## COOH adsorbed on Ru(10-15) precovered with trimethylenemethane at 2.2 per nm², 1.35 nm² cell, tmm: trimethylenemethane
RPBE//rev-vdW-DF2 results
remark: the same calculation in rev-vdW-DF2 missed its lab check on clean surfaces; the layer rearranges into a lower form than its reference; the search may have missed a lower arrangement of the layer
formation energy (against H2O(g), CH4(g) and H2(g)): 1.69 eV
change in adsorption energy from the clean surface (positive if weaker): 0.20 eV

## cubic Y2O3 (space group Ia-3), Si_{Y}, charge +2, spin 1/2, on the Y site with 6 O at a mean 2.28 Å, about C1 symmetry, nucleus: Y with 6 O at 2.21 to 2.53 Å, 2.34 Å from the atom with the most spin
r²SCAN on HSE06 geometries results
remark: the isotropic part lacks core polarization
isotropic ⁸⁹Y hyperfine coupling a: 5.56 MHz
axial ⁸⁹Y hyperfine coupling b (A∥ = a + 2b): 0.17 MHz